Calculated properties

At the r²SCAN level, the neutral Ta_Nb defect in TiTaNb2Co8 (space group P-4m2, no. 115) (24-site supercell) shows an average outward movement of the atoms coordinating the defect site of -0.002 angstrom and a maximum host-atom displacement of 0.018 angstrom.
According to r²SCAN, a neutral Sr vacancy (10-fold site) in Sr3Cr2O8 (space group R-3m) (26-atom cell) has an average outward movement of the atoms coordinating the defect site of 0.046 angstrom and a maximum host-atom displacement of 0.159 angstrom.
At the GGA-PBEsol level, a neutral O vacancy (site 2 of 3) in Ta2O5 (space group Cmmm) (28-atom cell) shows an average outward movement of the atoms coordinating the defect site of -0.019 angstrom and a maximum host-atom displacement of 0.142 angstrom.
According to r²SCAN, a neutral Bi vacancy in K2AcBiSe4 (space group P2/m) (32-atom cell) has an average outward movement of the atoms coordinating the defect site of 0.242 angstrom and a maximum host-atom displacement of 0.282 angstrom.
According to HSE, the neutral V_Si defect in ordered Sn0.25Ge0.5Si0.25Se2 (space group P-4, no. 81) (48-site supercell) has an average outward movement of the atoms coordinating the defect site of -0.473 angstrom and a maximum host-atom displacement of 1.601 angstrom.
At the GGA-PBEsol level, the neutral Ni_Fe defect in Fe2Ni7 (space group P-62m, no. 189) (27-site supercell) shows an average outward movement of the atoms coordinating the defect site of -0.001 angstrom and a maximum host-atom displacement of 0.030 angstrom.
According to r²SCAN, a neutral vanadium antisite on the Ti site in TiTaV2O6 (space group R3, no. 146) (40-site supercell) has an average outward movement of the atoms coordinating the defect site of 0.023 angstrom and a maximum host-atom displacement of 0.046 angstrom.
At the r²SCAN level, a neutral Pd vacancy (site 2 of 2) in Mg4Pd3Au (space group R-3m) (32-atom cell) shows an average outward movement of the atoms coordinating the defect site of -0.032 angstrom and a maximum host-atom displacement of 0.051 angstrom.
At the r²SCAN level, a neutral Sn vacancy in Ca2ZnSn (space group P4/mmm) (32-atom cell) shows an average outward movement of the atoms coordinating the defect site of -0.031 angstrom and a maximum host-atom displacement of 0.099 angstrom.
According to r²SCAN, a neutral Ge vacancy (site 1 of 3) in La2NiAu3Ge4 (space group P-4m2) (30-atom cell) has an average outward movement of the atoms coordinating the defect site of -0.016 angstrom and a maximum host-atom displacement of 0.102 angstrom.
According to r²SCAN, the neutral V_Au defect in BaAuCu (space group P-6m2, no. 187) (24-site supercell) has an average outward movement of the atoms coordinating the defect site of 0.151 angstrom and a maximum host-atom displacement of 0.151 angstrom.
According to r²SCAN, a neutral Zn vacancy (site 5 of 6) in CdZn3S3Se (space group P3m1) (48-atom cell) has an average outward movement of the atoms coordinating the defect site of 0.045 angstrom and a maximum host-atom displacement of 0.133 angstrom.
According to r²SCAN, the neutral Cu_Si defect in Ba3Cu3Si2 (space group R-3m, no. 166) (32-site supercell) has an average outward movement of the atoms coordinating the defect site of -0.044 angstrom and a maximum host-atom displacement of 0.266 angstrom.
According to r²SCAN, the neutral V_K defect (site 2 of 2) in K2SrThS4 (space group P2/m, no. 10) (48-site supercell) has an average outward movement of the atoms coordinating the defect site of 0.051 angstrom and a maximum host-atom displacement of 0.135 angstrom.
At the r²SCAN level, a neutral Fe-on-V antisite in V3FeGaSe8 (space group R3m) (26-atom cell) shows an average outward movement of the atoms coordinating the defect site of 0.027 angstrom.
At the r²SCAN level, a neutral S vacancy in Al2SSe2 (space group I41md) (30-atom cell) shows an average outward movement of the atoms coordinating the defect site of -0.177 angstrom and a maximum host-atom displacement of 0.194 angstrom.
According to r²SCAN, the neutral Ru_V defect (next to 8 V) in V7Ru (space group Im-3m, no. 229) (32-site supercell) has an average outward movement of the atoms coordinating the defect site of 0.001 angstrom and a maximum host-atom displacement of 0.024 angstrom.
At the r²SCAN level, a neutral Ga-on-P antisite (site 2 of 2) in Ga4NP2As (space group Pm) (32-atom cell) shows an average outward movement of the atoms coordinating the defect site of 0.071 angstrom and a maximum host-atom displacement of 0.186 angstrom.
At the r²SCAN level, the neutral V_Pt defect (next to 3 Ni and 9 Pt) in CoPt2Ni2 (space group R3m, no. 160) (35-site supercell) shows an average outward movement of the atoms coordinating the defect site of -0.054 angstrom and a maximum host-atom displacement of 0.076 angstrom.
At the r²SCAN level, the neutral V_Sn defect in Ba3SnN (space group P63/mmc, no. 194) (30-site supercell) shows an average outward movement of the atoms coordinating the defect site of 0.127 angstrom and a maximum host-atom displacement of 0.165 angstrom.
At the r²SCAN level, the neutral Cu_Ni defect in NiCu2Si (space group I-4m2, no. 119) (32-site supercell) shows an average outward movement of the atoms coordinating the defect site of 0.015 angstrom and a maximum host-atom displacement of 0.059 angstrom.
At the r²SCAN level, a neutral As vacancy (next to 3 Ga and 1 In) in In6GaAs2Sb5 (space group Cm) (42-atom cell) shows an average outward movement of the atoms coordinating the defect site of -0.081 angstrom and a maximum host-atom displacement of 1.160 angstrom.
According to r²SCAN, the neutral Ir_Ge defect in half-Heusler NbIrGe (48-site supercell) has an average outward movement of the atoms coordinating the defect site of 0.066 angstrom and a maximum host-atom displacement of 0.066 angstrom.
According to r²SCAN, the neutral V_P defect (4-fold site) in Ca2ScPt7P3 (space group I-4m2, no. 119) (26-site supercell) has an average outward movement of the atoms coordinating the defect site of -0.125 angstrom and a maximum host-atom displacement of 0.139 angstrom.